Computed values

r2SCAN meta-GGA predicts that the Mössbauer signal from 119Sn nuclei in SnPt<sub>7</sub>Ge<sub>2</sub> [I4/mmm, #139] has a chemical isomer shift of tin relative to SnO<sub>2</sub> or CaSnO<sub>3</sub> of 1.23 mm/s, a ΔE<sub>Q</sub>(Sn) of -0.01 mm/s, an electric field gradient (EFG) V<sub>zz</sub> at tin nuclei of 0.085 ×10²¹ V/m² and a (V<sub>xx</sub> − V<sub>yy</sub>)/V<sub>zz</sub> at the Sn site of 0.00.

r2SCAN+rVV10 gives ordered CaBr<sub>0.5</sub>Cl<sub>1.5</sub> [R-3m, #166] a 4p orbital population per Br atom (occupied states) of 5.7, a DOS-weighted average of E − E<sub>VBM</sub> over occupied Br 4p states of -0.91 eV, a 3p orbital population per Cl atom (occupied states) of 5.8 and a DOS-weighted average of E − E<sub>VBM</sub> over occupied Cl 3p states of -1.58 eV.

r2SCAN meta-GGA gives CuTi<sub>4</sub>O<sub>2</sub> [Cmcm, #63] a 400–700 nm absorption cross section per volume of a sphere in water in the small-particle limit of 16 μm²/μm³ and a 700–1350 nm absorption cross section per volume of a sphere in water in the small-particle limit of 5.1 μm²/μm³.

r2SCAN meta-GGA gives BiGa<sub>3</sub>Pt<sub>4</sub>Ca<sub>2</sub> [P-4m2, #115] a 6s orbital population per Bi atom (occupied states) of 1.7, a centroid of the occupied Bi 6s PDOS (E<sub>F</sub> = 0) of -11.47 eV, a 6p orbital population per Bi atom (occupied states) of 3.3 and a centroid of the occupied Bi 6p PDOS (E<sub>F</sub> = 0) of -4.10 eV.

r2SCAN meta-GGA predicts that AlIrY [Pnma, #62] has a 4d-projected local density of states at the Fermi level per eV per yttrium atom of 0.62, a 5d-projected local density of states at the Fermi level per eV per iridium atom of 0.36 and a 3p-projected local density of states at the Fermi level per eV per aluminum atom of 0.47.

r2SCAN meta-GGA predicts that HfAg<sub>2</sub>TeO<sub>6</sub> [R3, #146] has a cell volume per atom of 13.9 Å³ per atom.

r2SCAN meta-GGA gives Cs2NaAlH6 [R-3m] a conduction-band density-of-states effective mass of 0.41 m₀, a conduction band effective density of states N<sub>c</sub> at 300 K of 6.6e+18 per cm³, an energy separation to the next conduction band of 1.38 eV, an effective mass of holes of 1.9 m₀, a m<sub>h</sub>* (DOS) of 4.2 m₀ and an effective density of states at the valence band edge at 300 K of 2.2e+20 per cm³.

r2SCAN+rVV10 predicts that C<sub>8</sub>H<sub>24</sub>Cl<sub>2</sub>CuN<sub>4</sub>O<sub>8</sub> [P-1, #2] has a CBM effective mass of 34.00 m₀.